HSE06 run on ordered SnTe0.2Se0.8 in C2/m, monoclinic finished: calculated band gap = 0.00 eV; vs experiment: SnTe0.2Se0.8 (alloy, Pnma): optical gap = 0.6 eV (298 K, Te content approximately 20%, near solubility limit)
r2SCAN run on La3Zn4In7 in C2/m finished: calculated band gap = 0.00 eV
HSE06 run on RbKPbS2 in C2/m finished: calculated band gap = 1.60 eV
r2SCAN run on Cs2AgPdO4 in Amm2, orthorhombic finished: calculated band gap = 0.29 eV
r2SCAN+rVV10 run on Ba4PoSe3 in Pmmm, orthorhombic finished: calculated band gap = 1.91 eV
HSE06 run on C10H12N4O in P2/c, monoclinic finished: calculated band gap = 2.42 eV
r2SCAN run on SrPdO3 in C222_1, orthorhombic finished: calculated band gap = 1.19 eV
HSE06 run on TlSbO4 in Cmmm, orthorhombic finished: calculated band gap = 1.22 eV
HSE06 run on TlUH2Cl8 in P-1, triclinic finished: calculated band gap = 3.43 eV
r2SCAN run on Mn2CoRhAs2 in Pm finished: calculated band gap = 0.00 eV
r2SCAN+rVV10 run on CuNiS4 in C2/c, monoclinic finished: calculated band gap = 0.00 eV
r2SCAN+rVV10 run on Y2BiAs in R-3m, rhombohedral finished: calculated band gap = 0.00 eV